DFT results

Q: What does r2SCAN on r2SCAN+rVV10 geometries give for a surface Mo atom (bonded to O and 10 Mo, and to Cl of the adsorbate; 1.1 Å below the adsorbate-free surface's top heavy atom; one of 3 alike) beside intact adsorbed TiCl4 on Mo(110)-(2×1)-O (θ = 1/2, 3-fold hollow sites) (surface coverage 0.89 nm⁻²) (remark: partly dissociated, with a bond stretched by over 18%; at best metastable, as a reacted form is lower)?
A: The Mo Bader charge (ground state) is 0.43 e, the atoms-in-molecules (AIM) charge on Mo with the core vacancy present and its charge counted is 0.00 e and the initial-state ΔBE(Mo 3d5/2) range across like atoms (max − min) is 0.17 eV.

Task: estimate the r2SCAN on r2SCAN+rVV10 geometries result for a Mo atom (bonded to 6 C) of intact adsorbed Mo(CO)6 on monoclinic ZrO$_{2}$($\bar{1}$11) hydroxylated to 4.5 bridged OH groups/nm² (surface coverage 0.75 nm⁻²).
Answer: Mo Bader charge (ground state) 1.40 e, atoms-in-molecules (AIM) charge on Mo with the core vacancy present and its charge counted 1.12 e and Bader electrons gained by the adsorbate upon core-hole creation (overestimates the charge transfer) 0.07

Task: estimate the r2SCAN result for O on S's site in 2H-MoS2 [P63/mmc] (2H polytype, at the measured lattice, charge 0).
Answer: average net Bader charge of 3 molybdenum atoms at a distance of 2.1 Å from the defect centre 1.39 e, S Bader charge (one atom, 2.7 Å from the defect center) -0.61 e, average net Bader charge of 5 sulfur atoms at a distance of 3.1 Å from the defect centre -0.63 e, S Bader charge (one atom, 3.2 Å from the defect center) -0.63 e, average net Bader charge of 3 molybdenum atoms at a distance of 3.8 Å from the defect centre 1.26 e and average net Bader charge of 2 sulfur atoms at a distance of 4.0 Å from the defect centre -0.62 e

Q: What does r2SCAN+rVV10 give for Mo adatom on a free-standing 1H-MoTe$_{2}$ monolayer with a V_Te2 column vacancy (top and bottom Te of the same column missing) (at the relaxed adatom position)?
A: The net atomic charge of Mo from Bader analysis is 0.17 e, the Mo magnetic moment (Hirshfeld) is 0.00 μ_B, the total spin moment of the cell is 0 μ_B and the minimum Mo-Mo interatomic separation is 2.38 Å.